We ran BEEF-vdW on K substituting for V (9-fold site) in β-V2O5 (space group P21/m) (1 in 8) and found that its net spin moment of the cell is 2 μB and its largest spin moment on one atom is 0.776 μB.